Computed values

formula & symmetry & theory & result \\
\hline
chalcopyrite ZnSnSb2 & - & r2SCAN+rVV10 & rms displacement at 298 K (Zn, c) 0.125 Å; rms displacement at 298 K (Zn, perpendicular to c) 0.127 Å; rms displacement at 298 K (Sn, c) 0.111 Å; rms displacement at 298 K (Sn, perpendicular to c) 0.112 Å; rms displacement at 298 K (Sb, c) 0.110 Å; rms displacement at 298 K (Sb, perpendicular to c) 0.110 Å \\
tetragonal Ir2TiAl & I4/mmm, no. 139 & r²SCAN & rms displacement at 298 K (Ir, c) 0.083 Å; rms displacement at 298 K (Ir, perpendicular to c) 0.057 Å; rms displacement at 298 K (Ti, c) 0.069 Å; rms displacement at 298 K (Ti, perpendicular to c) 0.066 Å; rms displacement at 298 K (Al, c) 0.081 Å; rms displacement at 298 K (Al, perpendicular to c) 0.069 Å \\
YMnAlO5 & Pbam & r2SCAN+U & rms displacement at 298 K (Y, a) 0.060 Å; rms displacement at 298 K (Y, b) 0.053 Å; rms displacement at 298 K (Y, c) 0.060 Å; rms displacement at 298 K (Mn, a) 0.055 Å; rms displacement at 298 K (Mn, b) 0.050 Å; rms displacement at 298 K (Mn, c) 0.048 Å \\
tetragonal ZrFe4Al8 & I4/mmm, no. 139 & r²SCAN & rms displacement at 298 K (Zr, c) 0.067 Å; rms displacement at 298 K (Zr, perpendicular to c) 0.073 Å; rms displacement at 298 K (Fe, c) 0.060 Å; rms displacement at 298 K (Fe, perpendicular to c) 0.062 Å; rms displacement at 298 K (Al, c) 0.075 Å; rms displacement at 298 K (Al, perpendicular to c) 0.072 Å \\
orthorhombic Na3RhH6 & Pnma, no. 62 & r²SCAN & rms displacement at 298 K (Na, a) 0.158 Å; rms displacement at 298 K (Na, b) 0.148 Å; rms displacement at 298 K (Na, c) 0.143 Å; rms displacement at 298 K (Rh, a) 0.100 Å; rms displacement at 298 K (Rh, b) 0.100 Å; rms displacement at 298 K (Rh, c) 0.097 Å \\
rhombohedral CaSnO3 & R-3, no. 148 & r²SCAN & rms displacement at 298 K (Ca, c) 0.078 Å; rms displacement at 298 K (Ca, perpendicular to c) 0.078 Å; rms displacement at 298 K (Sn, c) 0.066 Å; rms displacement at 298 K (Sn, perpendicular to c) 0.058 Å; rms displacement at 298 K (O, c) 0.082 Å; rms displacement at 298 K (O, perpendicular to c) 0.079 Å \\
AgAuS2 & C2/m & r2SCAN+rVV10 & rms displacement at 298 K (Ag, a) 0.144 Å; rms displacement at 298 K (Ag, b) 0.204 Å; rms displacement at 298 K (Ag, c) 0.137 Å; rms displacement at 298 K (Au, a) 0.127 Å; rms displacement at 298 K (Au, b) 0.090 Å; rms displacement at 298 K (Au, c) 0.108 Å \\
orthorhombic YRhB4 & Pbam, no. 55 & r²SCAN & rms displacement at 298 K (Y, a) 0.054 Å; rms displacement at 298 K (Y, b) 0.055 Å; rms displacement at 298 K (Y, c) 0.056 Å; rms displacement at 298 K (Rh, a) 0.052 Å; rms displacement at 298 K (Rh, b) 0.051 Å; rms displacement at 298 K (Rh, c) 0.055 Å \\
ZnSe2O5 & Pbcn & r²SCAN & rms displacement at 298 K (Zn, a) 0.101 Å; rms displacement at 298 K (Zn, b) 0.094 Å; rms displacement at 298 K (Zn, c) 0.090 Å; rms displacement at 298 K (Se, a) 0.081 Å; rms displacement at 298 K (Se, b) 0.085 Å; rms displacement at 298 K (Se, c) 0.095 Å \\
Ba2Bi2S5 & C2/m & r2SCAN+rVV10 & rms displacement at 298 K (Ba, a) 0.114 Å; rms displacement at 298 K (Ba, b) 0.125 Å; rms displacement at 298 K (Ba, c) 0.137 Å; rms displacement at 298 K (Bi, a) 0.112 Å; rms displacement at 298 K (Bi, b) 0.100 Å; rms displacement at 298 K (Bi, c) 0.120 Å \\
orthorhombic LaNiSn & Pnma, no. 62 & r²SCAN & rms displacement at 298 K (La, a) 0.089 Å; rms displacement at 298 K (La, b) 0.088 Å; rms displacement at 298 K (La, c) 0.100 Å; rms displacement at 298 K (Ni, a) 0.123 Å; rms displacement at 298 K (Ni, b) 0.107 Å; rms displacement at 298 K (Ni, c) 0.104 Å \\
CsYZnSe3 & Cmcm & r2SCAN+rVV10 & rms displacement at 298 K (Zn, a) 0.114 Å; rms displacement at 298 K (Zn, b) 0.132 Å; rms displacement at 298 K (Zn, c) 0.101 Å; rms displacement at 298 K (Se, a) 0.100 Å; rms displacement at 298 K (Se, b) 0.111 Å; rms displacement at 298 K (Se, c) 0.101 Å \\
MgHg2CdTe4 & I-42m & r2SCAN+rVV10 & rms displacement at 298 K (Te, c) 0.140 Å; rms displacement at 298 K (Te, perpendicular to c) 0.146 Å \\
Ruddlesden-Popper Ba2SnO4 & I4/mmm, no. 139 & r²SCAN & rms displacement at 298 K (Ba, c) 0.072 Å; rms displacement at 298 K (Ba, perpendicular to c) 0.084 Å; rms displacement at 298 K (Sn, c) 0.062 Å; rms displacement at 298 K (Sn, perpendicular to c) 0.056 Å; rms displacement at 298 K (O, c) 0.093 Å; rms displacement at 298 K (O, perpendicular to c) 0.097 Å \\
monoclinic Cu2NiO4 & C2/c, no. 15 & r2SCAN+U & rms displacement at 298 K (O, a) 0.080 Å; rms displacement at 298 K (O, b) 0.070 Å; rms displacement at 298 K (O, c) 0.078 Å \\
Sr5Al2As6 & Pbam & r2SCAN+rVV10 & rms displacement at 298 K (As, a) 0.088 Å; rms displacement at 298 K (As, b) 0.092 Å; rms displacement at 298 K (As, c) 0.092 Å \\
monoclinic Cu2(OH)3Cl & P21/m, no. 11 & r2SCAN+rVV10 & rms displacement at 298 K (H, a) 0.186 Å; rms displacement at 298 K (H, b) 0.177 Å; rms displacement at 298 K (H, c) 0.129 Å; rms displacement at 298 K (Cl, a) 0.152 Å; rms displacement at 298 K (Cl, b) 0.129 Å; rms displacement at 298 K (Cl, c) 0.107 Å \\
Mg3CoCl8 & R-3m & r2SCAN+U+rVV10 & rms displacement at 298 K (Mg, c) 0.149 Å; rms displacement at 298 K (Mg, perpendicular to c) 0.109 Å; rms displacement at 298 K (Co, c) 0.147 Å; rms displacement at 298 K (Co, perpendicular to c) 0.105 Å; rms displacement at 298 K (Cl, c) 0.128 Å; rms displacement at 298 K (Cl, perpendicular to c) 0.116 Å \\
NaMn(SCN)3·3H2O & P-3 & r2SCAN+rVV10 & rms displacement at 298 K (S, c) 0.166 Å; rms displacement at 298 K (S, perpendicular to c) 0.156 Å \\
monoclinic Cs3BP2 & C2/c, no. 15 & r2SCAN+rVV10 & rms displacement at 298 K (Cs, a) 0.189 Å; rms displacement at 298 K (Cs, b) 0.167 Å; rms displacement at 298 K (Cs, c) 0.181 Å; rms displacement at 298 K (B, a) 0.141 Å; rms displacement at 298 K (B, b) 0.143 Å; rms displacement at 298 K (B, c) 0.139 Å \\
AlZr3N2 & P63/mmc & r²SCAN & rms displacement at 298 K (Al, c) 0.062 Å; rms displacement at 298 K (Al, perpendicular to c) 0.107 Å; rms displacement at 298 K (Zr, c) 0.058 Å; rms displacement at 298 K (Zr, perpendicular to c) 0.054 Å; rms displacement at 298 K (N, c) 0.065 Å; rms displacement at 298 K (N, perpendicular to c) 0.062 Å \\
hexagonal La3CuSnSe7 & P63, no. 173 & r2SCAN+rVV10 & rms displacement at 298 K (Se, c) 0.104 Å; rms displacement at 298 K (Se, perpendicular to c) 0.097 Å \\
arsenopyrite-type RhSb2 & - & r²SCAN & rms displacement at 298 K (Rh, a) 0.064 Å; rms displacement at 298 K (Rh, b) 0.061 Å; rms displacement at 298 K (Rh, c) 0.063 Å; rms displacement at 298 K (Sb, a) 0.070 Å; rms displacement at 298 K (Sb, b) 0.067 Å; rms displacement at 298 K (Sb, c) 0.070 Å \\
Sc3GeN & P4/mbm & r²SCAN & rms displacement at 298 K (Sc, c) 0.080 Å; rms displacement at 298 K (Sc, perpendicular to c) 0.084 Å; rms displacement at 298 K (Ge, c) 0.082 Å; rms displacement at 298 K (Ge, perpendicular to c) 0.093 Å; rms displacement at 298 K (N, c) 0.071 Å; rms displacement at 298 K (N, perpendicular to c) 0.068 Å \\